a regular Hf atom (as a self-trapping site) near the interface of HfO2/SiO2 on Si(110) (0.5 Å into the amorphous SiO2 from interface 3, the second interface of SiO2 with HfO2, at a site bonded to 5 O, Fermi level at the VBM of Si) was studied in HISS (remark: one site in one model; not checked against measurements), where its E_form in charge state q = 0, referenced to the as-built neutral configuration equals 0.00 eV.
a regular O atom (as a self-trapping site) near the interface of amorphous Al2O3 on amorphous InGa3Zn2O8 (3.8 Å into the amorphous Al2O3 from interface 2, at a site bonded to 2 Al, Fermi level at the VBM of amorphous InGa3Zn2O8) was studied in DFT (r2SCAN) (remark: one site in one model; not checked against measurements), where its E_form in charge state q = +1, referenced to the as-built neutral configuration equals -0.11 eV and its E_form in charge state q = 0, referenced to the as-built neutral configuration equals 0.00 eV.